{"compound": "BaAl2O4", "space_group": "#182", "system": "substitutional bromine impurity at the oxygen site (5-fold site), x_Br = 12.5%", "method": "r2SCAN meta-GGA", "computed largest Eg near the Fermi energy [eV]": 2.380, "computed E_LUMO − E_HOMO [eV]": 0.996, "experimental value": "undoped BaAl2O4 (P63): band gap = 5.8 eV (approximate)"}
{"compound": "CePdCd", "space_group": "#189", "system": "(10-10)-oriented surface, slab thickness = 13.1 Å", "method": "DFT (PBEsol)", "remark": "doubtful", "N(E) within ~0.2 eV of EF [states/eV per atom]": 2.893, "spin polarization near the Fermi level [%]": 63.40}
{"compound": "Gd2Si2O7", "space_group": "P21/c", "system": "(010) surface, 11.0 Å film", "method": "HSE06 hybrid DFT", "maximum spin magnetic moment on a single atom [Bohr magnetons]": 6.925}
{"compound": "Fe2PtPd", "space_group": "#123", "method": "HISS", "remark": "doubtful: the run may have ended in a false, metastable or unconverged electronic or spin state", "net magnetic moment μ [μ_B/atom]": 1.79}
{"compound": "V5Pd7", "space_group": "#12", "system": "(100)-oriented surface, slab thickness = 12.2 Å", "method": "r2SCAN meta-GGA", "computed Eg [eV]": 0.00}
{"compound": "CeRh2Ge2", "space_group": "I4/mmm", "system": "(100) surface, 8.2 Å film", "method": "HISS", "N(E) within ~0.2 eV of EF [states/eV per atom]": 0.392, "spin polarization near the Fermi level [%]": -0.33, "maximum spin magnetic moment on a single atom [Bohr magnetons]": 1.018}
{"compound": "Rh2Pt7", "space_group": "P-31m", "system": "(10-10) surface, 16.5 Å film", "method": "DFT (PBEsol)", "N(E) within ~0.2 eV of EF [states/eV per atom]": 1.894}
{"compound": "y-Y2Si2O7", "method": "HISS", "computed largest Eg near the Fermi energy [eV]": 8.053, "computed E_LUMO − E_HOMO [eV]": 8.053}